DFT results

Within DFT-HSE06, CaZnCl4 [I41/a] is found to have a volume of 23.8 Å³ per atom.